Simulation summary

PET-OMat-S (machine-learned potential) run on SnGe2CSi8 (Cm, No. 8) finished: polycrystalline shear wave velocity = 3.851 km s⁻¹, Debye characteristic temperature from elastic data = 468.5 K
SevenNet-l3i5 (machine-learned potential) run on Mg5Al2Zn (Amm2) finished: polycrystalline shear wave velocity = 1.860 km s⁻¹, Debye characteristic temperature from elastic data = 231.7 K
MACE-MPA-0+D3(BJ) (machine-learned potential) run on Zr3Hf3Si2O16 (F222, No. 22) finished: polycrystalline shear wave velocity = 3.494 km s⁻¹, Debye characteristic temperature from elastic data = 530.7 K
SevenNet-l3i5 (machine-learned potential) run on CdZnMgO3 (Cm, No. 8) finished: polycrystalline shear wave velocity = 2.515 km s⁻¹, Debye characteristic temperature from elastic data = 352.0 K